Computed values

Task: estimate the r²SCAN result for Bi at the Si position (Bi<sub>Si</sub>) in tricopper silicide (C2/m) (site fraction 1/8).
Answer: electronic density of states near the Fermi level (within about 0.4 eV) 0.292 states/eV per atom

Task: estimate the HSE result for Ca<sub>2</sub>ZnGa<sub>6</sub> (C2/m).
Answer: electronic density of states near the Fermi level (within about 0.4 eV) 0.277 states/eV per atom

Task: estimate the HSE result for Cl substituting for O in magnetite (Fe3O4) (Fd-3m) (1 in 16).
Answer: electronic density of states near the Fermi level (within about 0.4 eV) 0.124 states/eV per atom, spin polarization around the Fermi energy -100 %, total spin moment per cell 55 μ_B and max. atomic spin moment m<sub>s</sub> 4.182 μ_B

Q: What does DFT-LDA give for Sn<sub>5</sub>Si<sub>3</sub>C<sub>4</sub>Ge<sub>4</sub> (Cm)?
A: The electronic density of states near the Fermi level (within about 0.4 eV) is 0.095 states/eV per atom.

Q: What does r²SCAN give for neutral Ar at an interstitial site (Ar<sub>i</sub>) in Sc<sub>2</sub>AsSe (P4/mmm) (supercell size: 32 atoms)?
A: The electronic density of states near the Fermi level (within about 0.4 eV) is 0.406 states/eV per atom.

Q: What does OFR2 give for Cl on the B site in trigonal B2La3Pt9Zn (P-3m1) (1 in 4)?
A: The electronic density of states near the Fermi level (within about 0.4 eV) is 0.268 states/eV per atom.

Q: What does BLYP give for Al at the Mg position (Al<sub>Mg</sub>) in MgZr<sub>4</sub>Cu (P4/mmm) (site fraction 1/4)?
A: The electronic density of states near the Fermi level (within about 0.4 eV) is 0.917 states/eV per atom.

Task: estimate the GGA-PBEsol result for Y<sub>3</sub>ZnAg<sub>2</sub> (P-3m1).
Answer: electronic density of states near the Fermi level (within about 0.4 eV) 0.851 states/eV per atom and mixing energy relative to YAg and YZn in the Pm-3m structure 0.230 meV atom⁻¹

Q: What does r²SCAN give for Ca at the Ba position (Ca<sub>Ba</sub>) in Ba<sub>3</sub>Pt<sub>4</sub>Sn<sub>4</sub> (I-42m) (site fraction 1/9)?
A: The electronic density of states near the Fermi level (within about 0.4 eV) is 0.569 states/eV per atom.

Q: What does GGA-PBEsol give for Ni at the Mn position (Ni<sub>Mn</sub>) (site 1 of 2) in YScMn<sub>2</sub>CSi<sub>2</sub> (Cm) (site fraction 1/8)?
A: The electronic density of states near the Fermi level (within about 0.4 eV) is 0.679 states/eV per atom, the spin polarization around the Fermi energy is -1.37 %, the total spin moment per cell is 0.500 μ_B and the max. atomic spin moment m<sub>s</sub> is 0.169 μ_B.

Task: estimate the GGA-PBEsol result for Mn at the Cu position (Mn<sub>Cu</sub>) (next to 10 Cu and 2 Ti) in TiCu<sub>8</sub> (I4/mmm) (site fraction 1/24).
Answer: electronic density of states near the Fermi level (within about 0.4 eV) 0.637 states/eV per atom, spin polarization around the Fermi energy -10.02 % and max. atomic spin moment m<sub>s</sub> 1.428 μ_B

Q: What does HSE give for Ag at the Mg position (Ag<sub>Mg</sub>) in Mg<sub>4</sub>As<sub>3</sub> (I-43d) (site fraction 1/16)?
A: The electronic density of states near the Fermi level (within about 0.4 eV) is 0.084 states/eV per atom.

Task: estimate the GGA-PBEsol result for La at the Hf position (La<sub>Hf</sub>) in HfTiF<sub>6</sub> (Fm-3m) (site fraction 1/4).
Answer: electronic density of states near the Fermi level (within about 0.4 eV) 0.441 states/eV per atom, spin polarization around the Fermi energy 99.15 %, total spin moment per cell 7 μ_B and max. atomic spin moment m<sub>s</sub> 1.323 μ_B

Task: estimate the r²SCAN+rVV10 result for a neutral C antisite on the N site (C<sub>N</sub>) (next to 6 Ti) in Ti<sub>2</sub>Cr<sub>2</sub>CN<sub>3</sub> (R-3m) (supercell size: 32 atoms).
Answer: electronic density of states near the Fermi level (within about 0.4 eV) 0.470 states/eV per atom, spin polarization around the Fermi energy 40.25 %, total spin moment per cell 18.98 μ_B and max. atomic spin moment m<sub>s</sub> 2.329 μ_B

Task: estimate the GGA-PBEsol result for Ta substituting for Zr (site 1 of 2) in Hf3Zr2Se6Te4 (P3m1) (1 in 6).
Answer: electronic density of states near the Fermi level (within about 0.4 eV) 0.274 states/eV per atom

Task: estimate the MVS result for Ca<sub>2</sub>Pt<sub>4</sub>SnSi<sub>3</sub> (P-4m2).
Answer: electronic density of states near the Fermi level (within about 0.4 eV) 0.387 states/eV per atom